[r²SCAN] zinc-blende-type GaN alloyed with Li and Ta at cation fractions of 16.7% and 16.7%, respectively, relaxed lattice parameters and positions (zero stress), one Ga₃₂Li₈Ta₈N₄₈ SQS, no configurational averaging (remark: not checked against measurements): lattice parameter a = 4.569 Å
[ωB97M-V/SMD//B3LYP-D4] transition state 3 for the F⁻-mediated scission of the Si–Ge bond in Si(GeH₃)(OH)₂–GeH₃ (model cluster for SiGe) in water, no further explicit waters, etchant at 1 mol/L, associative path; at this point: H transfer: intrinsic atomic orbital (IAO) charge on the Si center = 1.59 e, net atomic charge of the leaving Ge from IAO population analysis = -0.10 e
[HSE] Y/P co-substituted Hf₀.₅Zr₀.₅O₂ (monoclinic, P21/c) with cation fractions of 6.25% and 6.25%, respectively, relaxed lattice parameters and positions (zero stress), one Hf₁₄Zr₁₄Y₂P₂O₆₄ SQS, no configurational averaging (remark: not checked against measurements): calculated energy band gap (counting any defect levels) = 5.4 eV
[PBE0-D3(BJ)//ωB97X-D3(BJ)] gaseous ScH(iPr)2, name: hydridodiisopropylscandium (remark: not checked against measurements): vertical IE = 7.37 eV, adiabatic ionization energy (AIE) = 6.87 eV, adiabatic electron affinity EA_ad (anion undergoes rearrangement) = 0.46 eV, vertical detachment energy of the rearranged anion = 0.84 eV
[GGA-PBEsol] Ti diffusion along the coincidence interface of Rh(111) with Ta-terminated WC-type TaN(0001), matched at 16:13 surface cells, rotated by 13.9°, TaN strained by 1.5% and 1.5% (remark: the same calculation in r2SCAN missed its lab check; an idealized interface): Ti–V pair migration energy along [-101] (Rh sites) = 1.85 eV, Ti–V pair migration energy along [1-21] (Rh sites) = 1.85 eV
[HSE06 on r²SCAN geometries] zinc-blende SiC (3C, F-43m) containing 7.6×10²⁰ Se atoms/cm³ in place of 1.56% of the C atoms, periodically doped with neutral impurities, r2SCAN cell parameters from before doping, excluding SOC (remark: this method missed its lab check; the Fermi level is uncertain): height of the Fermi level above the valence band top = 2.665 eV
[r²SCAN on HSE06 geometries] HfO2 in Pca21, W on Hf's site, charge -3, spin 1/2, about C1 symmetry, nucleus: Hf with 7 O at 2.04 to 2.51 Å, 2.94 Å from the atom with the most spin (remark: the electron may be partly the host's own): atomic spin population (Voronoi partitioning) = -0.015 electrons
[ωB97M-V/SMD//B3LYP-D4] Si-O bond breaking by HF₂⁻(aq) in SiO₂ modeled as a Si(OH)₂F-OSiH₃ cluster, associative path, 1 extra explicit water, 1 M etchant (remark: this method missed its lab check; with so few waters the barrier may be far off): ΔG‡ at 25 °C (maximum rise in G from the reactants or any prior minimum) = 31.7 kJ mol⁻¹, log10 of the pseudo-first-order Eyring rate constant per bond in s⁻¹ at 25 °C and 1 mol/L etchant = 7.2, log10 k_Eyring (second order, per bond, k in L mol⁻¹ s⁻¹, dilute limit, 25 °C) = 7.2
[RPBE//rev-vdW-DF2] the reaction HCHO* → HCO* + H* on Mo(110) precovered with 2.3 (EtCp) per nm², 1.75 nm² cell (remark: the clean surface's cell may differ in width): change in transition-state energy from the clean surface, with both energies relative to the gas = 0.49 eV
[r²SCAN] interstitial Nb in amorphous Ni₆₀Nb₄₀, atom relaxed after insertion at the largest voids, unweighted mean over sites (remark: not checked against measurements; a learned potential made the glass): incorporation energy with respect to bulk Nb = 0.69 eV, E_sol(TS) of the lowest-barrier hop, ref. bulk Nb = 2.12 eV
[r²SCAN+rVV10 with HSE06 band edges] sphalerite-type CdTe, As-for-Te substitution (As_Te), growth conditions chosen to minimise the dopant's formation energy, chemical potentials of -0.1 eV (As) and -0.84 eV (Te) referenced to the elements (remark: not checked against measurements): defect formation energy of the +1 charge state for EF at the valence band edge = 1.27 eV, defect formation energy of the -1 charge state for EF at the valence band edge = 1.30 eV, midgap formation energy = 0.52 eV
[DD-PBE0 on HSE06 geometries] wurtzite AlN in P6₃mc, defect pair of a Li-for-Al substitution and a Mg-for-Al substitution (Li_Al–Mg_Al), charge 0, spin 3/2, about Cs symmetry, nucleus: Al with 4 N at 1.87 to 1.89 Å, 3.74 Å from the atom with the most spin, mean of 2 alike (remark: the isotropic part lacks core polarization): a_iso(²⁷Al) = -8.81 MHz, ²⁷Al anisotropic hyperfine constant b (A∥ = a + 2b) = 0.36 MHz
[HSE06 on r²SCAN geometries] InAlP2 (P-4m2) with Cd on 12.5% of the In sites (1.4×10²¹ cm⁻³), ordered alloy, periodic array of neutral dopants, at the undoped r2SCAN lattice, no spin-orbit coupling (remark: not checked against measurements): distance of EF below the VB edge (undoped host, equal number of holes, jellium countercharge) = 0.317 eV
[TASK on r²SCAN geometries] crystalline AlP (F-43m) containing 6.25 Si_Al impurities per hundred Al sites (1.5×10²¹ cm⁻³), periodically doped with neutral impurities, r2SCAN cell parameters from before doping, excluding SOC (remark: not checked against measurements): εF − εc = 0.502 eV
[GGA-PBEsol] surface-hydroxylated α-Al₂O₃(0001) with bridge-bonded OH at an areal density of 15.3 nm⁻², band of the Mo-F stretch of F bonded to Mo (mixed with the Al-O stretch of OH bonded to two Al; the lower in wavenumber of 2 such; one mode per cell) at the reacting site before the step O-H* + O-MoF5* → (O)2MoF4* + HF (earlier: MoF6 binds at O-H and loses F as HF), A_cell = 1.4 nm² (remark: not checked against measurements; less sure, as it couples to atoms that were held): IR intensity per cell with the field normal to the surface = 10 km/mol
[ωB97X-D3(BJ)] gaseous Sb(SiMe3)Cl2⁺, doublet, cation of: dichloro(trimethylsilyl)antimony: Sb-Si internuclear distance = 2.754 Å, Sb–Cl distance (center to ligand) = 2.280 Å, θ(Cl–Sb–Cl) = 100 degrees, angle Cl-Sb-Si = 99 degrees